Calculated properties

With HISS, we obtain for Cl on O's site in amorphous In-Ga-Zn oxide (In:Ga:Zn = 2:1:1) (remark: a learned potential made the glass; not checked against measurements; the sites that gave a value needn't be typical) a standard deviation over sites of the Fermi level, counted upwards from the conduction band minimum, at which the ion takes two electrons and parts into a neutral O vacancy and a distant ion (charge +1) of 0.22 eV.

Calculations on N on O's site with added H near the interface of amorphous Al2O3 on β-Ga2O3(-201) (β-Ga2O3, 3.3 Å from interface 1) with HISS (remark: one site in one model; the passivant doesn't stay bonded at the defect; the same calculation in HSE06 missed its lab check) yield a (+3/+2) charge transition level above the VBM of β-Ga2O3 of 1.86 eV and a (+3/0) charge transition level above the VBM of β-Ga2O3 of 1.85 eV.

With rev-vdW-DF2, we obtain for the step Ir(1,5-COD)(Cp)* ⟶ Ir(cyclo[CCHCHCHCH])(1,5-COD)* + H* on the (100) surface of Ir (cod: 1,5-cyclooctadiene) a transition-state C–H bond length for the bond being broken of 1.36 Å, a magnitude of the imaginary vibrational wavenumber at the saddle point, slab kept rigid of 323 1/cm, a Q_ads^TS (Bader, net) of 0.36 e and a ZPE correction to the forward barrier of -0.09 eV.

Calculations on an ordered monolayer of the carboxylic acid C9H18O2 (R-COOH → RCOO* + H*, R = octyl, H* on a surface anion) on bare (10-10)-oriented AlN surface with r2SCAN+rVV10 on rev-vdW-DF2 geometries (remark: not checked against measurements; a small difference, which magnifies errors) yield a reaction energy per additional molecule as coverage goes from 2.59 to 3.24 nm⁻² (negative if favourable) of -5.6 eV and a reaction energy per additional molecule as coverage goes from 3.24 to 4.32 nm⁻² (negative if favourable) of -2.9 eV.

With r²SCAN, we obtain for an O atom (bonded to 2 Ga and 2 Zn at 1.86 to 2.40 Å) in amorphous Ga-Zn oxide (Ga:Zn = 1:2) (defect-free, quenched sample 3) (remark: such values missed their lab check; a learned potential made the glass) a C_Q(¹⁷O) of 3.42 MHz and an electric field gradient asymmetry parameter of 0.41.

With r²SCAN, we obtain for a Zn atom (bonded to 4 O; 2.75 Å from the defect) (the higher in coupling of 2 such) at interstitial H (charge -1; as a hydroxyl; nearest metals Zn at 2.4 Å, Zn at 2.4 Å, Zn at 2.7 Å, Zn at 2.8 Å and Zn at 2.9 Å) in amorphous indium-zinc oxide (1:3 In:Zn) (remark: such values missed their lab check; a learned potential made the glass; it may ionize in a larger cell; metals trap two of the electrons, and in HSE06 such forms are almost never as stable as charge +1; includes a lasting rearrangement of the glass) a ⁶⁷Zn quadrupole coupling constant (C_Q) of 29.8 MHz and an electric field gradient asymmetry parameter of 0.79.

Calculations on an O atom (bonded to 2 In and 1 Ga at 1.86 to 2.16 Å) in a-InGaZnO (In:Ga:Zn = 2:3:1) (defect-free, melt-quenched sample 6) with r²SCAN (remark: such values missed their lab check; a learned potential made the glass) yield a C_Q(¹⁷O) of 3.25 MHz and an electric field gradient asymmetry parameter of 0.33.

Calculations on AlH(CH3)2* → AlH(CH3)* + CH3* on Al/RuAl(100) (Al-terminated substrate, 14.9 added Al/nm²) (surface cell area 1.07 nm²) with optB88-vdW//rev-vdW-DF2 (remark: the same calculation in rev-vdW-DF2 missed its lab check on clean surfaces' barriers; the barrier may be too high, as the path starts above the reactants' lowest state; the layer is metastable; further bonds break past the saddle) yield an activation energy (Ea) relative to the adsorbed reactant state of 0.56 eV, a transition-state energy relative to the separately adsorbed products of 0.59 eV, an apparent activation barrier, referenced to the gas-phase reactant of -0.95 eV and a transition-state energy relative to that on the clean surface, both referenced to the gas phase of 0.37 eV.

With rev-vdW-DF2, we obtain for the reaction Rh(EtCp)(chd)* + H* → Rh(chd)* + EtCpH* on Rh(211) precovered with 11.2 H per nm² (1.78 nm² cell, EtCpH: 1-ethylcyclopentadiene, chd: 1,3-cyclohexadiene) (remark: this method missed its lab check on clean surfaces' barriers; the clean surface's value is doubtful; an earlier saddle may be higher; it binds differently on the clean surface; the clean surface's cell may differ in width) a transition-state energy relative to that on the clean surface, both referenced to the gas phase of -1.24 eV.

With ωB97X-D3(BJ), we obtain for the gas-phase oxidative addition Rh(C2H4)2(acac) + H2S → RhH(C2H4)2(acac)(SH) (acac: acetylacetonate) a Hirshfeld atomic charge q(Rh) in the product of 0.40 e.

Calculations on RuSi [Pm-3m, #221] (pulled along [111] under a steady isostatic pressure of 8 GPa, otherwise free to deform, stress and strain zeroed after pressurization) with r²SCAN yield a lateral strain ε_lat parallel to [1-10] at 1% axial extension of -0.4 %, a lateral strain ε_lat parallel to [1-10] at 2.5% axial extension of -0.8 %, a lateral strain ε_lat parallel to [1-10] at 5% axial extension of -1.6 % and a lateral strain ε_lat parallel to [1-10] at 7.5% axial extension of -2.2 %.

With r²SCAN, we obtain for a Zn atom (bonded to 5 O; 3.90 Å from the defect) at an O vacancy (charge 0; the missing O was bonded to 2 Ga and 1 Zn; nearest metals Ga at 1.0 Å, Ga at 2.0 Å, Zn at 2.4 Å, Zn at 3.1 Å and Zn at 3.6 Å) in amorphous In-Ga-Zn oxide (In:Ga:Zn = 1:3:6) (remark: not checked against measurements; a learned potential made the glass; with the core hole its sign may differ) a ΔEB(Zn 1s, initial state) with respect to the pristine-film Zn average of 0.10 eV and a Zn 1s binding energy shift in the initial-state approximation, relative to the same atom without the defect of -0.07 eV.

Calculations on an O atom (bonded to 2 In and 1 Zn; to 3 In and 1 Zn without the defect; 3.65 Å from the defect) at interstitial H (charge +1; as a hydroxyl; nearest metals Zn at 2.5 Å, Zn at 2.6 Å, Zn at 2.6 Å, In at 2.6 Å and In at 2.8 Å) in amorphous indium-zinc oxide (1:1 In:Zn) with r²SCAN (remark: such values missed their lab check; a learned potential made the glass) yield a C_Q(¹⁷O) of 5.29 MHz and an electric field gradient asymmetry parameter of 0.39.

With PBEsol, we obtain for rutile TiO2 codoped with 1 Pb_Ti and 2 F_O per 16 f.u. (lowest-energy arrangement identified, unstressed, C2, a ≤ b in the ideal rutile setting, single-domain constant-strain response at 0 K) (remark: the same calculation in r2SCAN+rVV10 missed its lab check; the rutile cell can't hold a distortion that may lower it; a very soft mode makes the permittivity uncertain along one axis; the cell is polar, so this may be a frozen ferroelectric's response; the gap is narrow, which makes responses unsure; undoped rutile TiO2 comes out much too soft) a directionally averaged static relative permittivity εr of 229, a static κ along the a axis of 169, an εb(0) of 169 and a static relative permittivity along the c axis of 351.

With rev-vdW-DF2, we obtain for an ordered monolayer of the amine C6H7N (R-NH2 → RNH2*, R = phenyl) on bare θ-TaN(0001), ending in Ta (3.84 molecules per nm², 2 per cell) (remark: not checked against measurements) a work function of the unfunctionalized surface of 5.28 eV.

With rev-vdW-DF2, we obtain for the bond-breaking step RuCl2(CO)3* → RuCl(CO)3* + Cl* on boron-precovered ruthenium (0001), 23.6 B nm⁻² (surface cell area 1.02 nm²) (remark: this method missed its lab check on clean surfaces' barriers; the surface itself rearranges; the layer has a lower arrangement that the search missed; the saddle has no imaginary mode on a rigid slab; the search may have missed a lower arrangement of the layer; further bonds break past the saddle) an activation energy (Ea) relative to the adsorbed reactant state of 0.27 eV.

Calculations on a Si dangling bond (backed by two Ge and one O) near the interface of HfO2/SiO2 on Si0.75Ge0.25(001) strained to Si (0.4 Å into the Si0.75Ge0.25 from interface 4, the lower (001) face of Si0.75Ge0.25 against SiO2, total charge 0, reaction: Si• + HF → Si-F + H) with HISS (remark: one path at one site in one model; the released atom ends up bonded, not free; an end point may not be fully relaxed; more than one step, with one saddle converged; not checked against measurements) yield an activation energy of the reverse reaction of 2.87 eV.

Calculations on the second intermediate in the aqueous cleavage of the Si-Si bond of SiH(SiH3)2-SiH3 (a cluster model of silicon) by OH⁻ (4 further explicit waters, etchant at 1 mol/L, associative path; at this point: with the bond broken and a new group on the center) with B3LYP-D4/C-PCM yield a r(Si–Si_leaving) of 4.131 Å, a Si–O distance to the incoming group of 1.670 Å and a bond angle between the newly attached and departing groups of 45 deg.

With PBEsol, we obtain for a Sb monomer on Pt(100) (remark: not checked against measurements) an adsorption energy relative to the free atom (negative = bound) of -6.150 eV.

With ωB97M-V/SMD//B3LYP-D4, we obtain for the first transition state in the aqueous cleavage of the Si-H bond of SiH2(SiH3)-H (a cluster model of silicon) by NH2O⁻ (3 further explicit waters, etchant at 1 mol/L, associative path; at this point: Si-O forms) a Si-H Wiberg bond order (bond to the leaving group) of 0.96, an IAO charge on the central Si atom of 0.39 e and an IAO-derived partial atomic charge on the H being displaced of -0.13 e.

With PBE0-D3(BJ)/SMD//B3LYP-D4 with 12 explicit outer waters, we obtain for the displacement of 2 H2O from [Cd(H2O)7]²⁺ by Br⁻ to yield [CdBr(H2O)5]⁺ in water (remark: the same calculation in ωB97M-V/SMD missed its lab check; the method's mean absolute error on like measurements is 3.3 log units) a lg K for complex formation at 25 °C of 5.0.

With rev-vdW-DF2, we obtain for a 5-atom Cu cluster on bare Ge(100), with buckled dimers (p(2×2)) (lowest form found, unreacted with the surface) (remark: the same calculation in r2SCAN+rVV10 missed its lab check; an atom lies within the surface; may include a change of the surface itself; includes the cost of raising sunken adatoms to the surface; includes a change of depth between the clusters; rests on an intact structure that is metastable against reacting with the surface) a detachment energy of one atom to an isolated adatom of 0.10 eV.

Calculations on Sc on Mg's site next to interstitial H in MgO [Fm-3m] (charge +1, spin 1/2, about C3v symmetry, nucleus: Mg with 6 O at 2.08 to 2.11 Å, 3.38 Å from the atom with the most spin, mean of 3 alike) with PBEsol on HSE06 geometries (remark: this charge is never the stable one) yield a ²⁵Mg quadrupolar coupling constant CQ of -0.86 MHz and a site spin magnetisation (Voronoi-cell integration) of 0.003 electrons.

With r²SCAN, we obtain for an O atom (bonded to 4 In; 2.80 Å from the defect) at an O vacancy (charge 0; the missing O was bonded to 4 In; nearest metals In at 1.8 Å, In at 2.0 Å, In at 2.4 Å, In at 2.7 Å and In at 3.6 Å) in a-InGaZnO (In:Ga:Zn = 4:1:1) (remark: such values missed their lab check; a learned potential made the glass; it may ionize in a larger cell) a C_Q(¹⁷O) of -3.86 MHz and an electric field gradient asymmetry parameter of 0.80.

With PBEsol ΔSCF on r2SCAN geometries, we obtain for a Ta atom (bonded to 1 H at 1.75 Å and 5 N at 2.13 to 2.34 Å; bonded to the added H; 4.5 Å into the electrode from the electrode's other outer plane) at interstitial H (3.2 Å into the electrode from the electrode's outer plane) in a stack of TaN(001)/a-HfO2/TaN(001) stack with 4.8 extra O atoms per nm² (remark: atoms' shifts narrowly missed their lab check; one small model of the interface; the stack has a lower, rebuilt form) a Ta 4f binding energy relative to gas-phase TaF5 (solid referenced to the Fermi level, gas to the vacuum level) of -11.51 eV, a Ta 4f CLS vs. the average BE in the defect-free electrode interior of -0.12 eV, an initial-state (IS) core-level shift ΔEIS of Ta 4f, with the mean binding energy inside the electrode of the defect-free system taken as zero of -0.24 eV and a Ta 4f final-state shift vs. the mean peak position in the electrode interior in the absence of the defect of 0.12 eV.

With LAK, we obtain for F interstitial in a TiN(001)/monoclinic ZrO2(010)/TiN(001) stack containing 5.5 additional O per nm² (N = 9.2×10¹³ cm⁻², inside the electrode at 2.4 Å from interface 1) (remark: one site in one model; the defect moves or rebonds away from this site; not checked against measurements) an E_f at the electrode's EF (F2 molecule reference) of 0.00 eV.

Calculations on sodium incorporated on the cadmium sublattice (Na_Cd) in zinc-blende CdTe (lowest formation energy configuration for each q) with DD-r2SCAN (remark: not checked against measurements) yield an elastic dipole P at charge -1, Fermi level at the valence band maximum, with Pij = P δij (positive for expansion of the host) of 1.9 eV.

With r²SCAN, we obtain for an O atom (bonded to 3 In and 1 Ga; 3.30 Å from the defect) at an O vacancy (charge +2; the missing O was bonded to 2 In and 1 Ga; nearest metals Ga at 2.1 Å, In at 2.2 Å, In at 2.3 Å, In at 3.1 Å and Zn at 3.4 Å) in a-InGaZnO (In:Ga:Zn = 3:1:1) (remark: not checked against measurements; a learned potential made the glass; without the cell's charged background, about 0.2 eV higher per unit of positive charge; with the core hole its sign may differ) a ΔEB(O 1s, initial state) with respect to the pristine-film O average of 0.28 eV and an O 1s binding energy shift in the initial-state approximation, relative to the same atom without the defect of 0.04 eV.

With RPBE ΔSCF on r2SCAN+rVV10 geometries, we obtain for a C atom (bonded to 2 H, C and S) of intact adsorbed EtSH on bare Ta(110) (coverage 0.81 per nm²) (remark: its lab check passed, but had no case like this; at best metastable, as a reacted form is lower) a BE(C 1s) relative to the Fermi edge with single-line experimental calibration of 284.90 eV.

With ωB97M-V//ωB97X-D3(BJ), we obtain for the reactant-side complex along the gas-phase abstraction path from MoCl4 + SiCl3 to MoCl3 + SiCl4 (quartet PES) (remark: not checked against measurements) a relative enthalpy ΔH at 298 K (isolated reactants taken as zero) of -46.4 kJ mol⁻¹.

Calculations on the reaction SiH2Cl2(g) → SiH2Cl* + Cl* (dissociative adsorption; SiH2Cl goes to the In adatom and Cl to the In rest atom) at an adatom and the nearest rest atom (bare In and bare In) on clean InN(0001)-2×2 with In adatoms (1.30 nm² cell) with r2SCAN+rVV10 (remark: its electronic state is in doubt; the path was followed in a higher electronic state) yield a Si-In distance in the product between the atoms that were meant to bond of 3.19 Å and a new Cl-In bond length in the product of 2.45 Å.

With PBE0-D3(BJ)//ωB97X-D3(BJ), we obtain for the gas-phase silylation Ru(Me-amd)2(CO)2 + SiH2Cl2 → Ru(Me-amd)(SiHCl2)(CO)2 + HMe-amd (HMe-amd: N,N'-dimethylacetamidine, Me-amd: N,N'-dimethylacetamidinate) (remark: not checked against measurements; part of the path wasn't followed, so the barrier may be higher) a H(TS) − H(separated reactants) at 298 K on the singlet (S = 0) surface of 31.6 kJ mol⁻¹.